DFT results

Compound  Symmetry  Method  Result
Hg3W7As2S12  P-6  HSE06 with spin-orbit coupling  spin splitting at the bottom of the conduction band with the HSE06 hybrid functional 22 meV; bandgap calculated using HSE06 with SOC 1.38 eV; HSE06 spin-splitting energy ΔE at the VBM 504 meV; Eg^dir − Eg (HSE06+SOC) 0.00 eV; HSE06 VBM valley splitting 504 meV
NaBiF4 (sodium bismuth fluoride)  P3  HSE06 with spin-orbit coupling  spin splitting at the bottom of the conduction band with the HSE06 hybrid functional 101 meV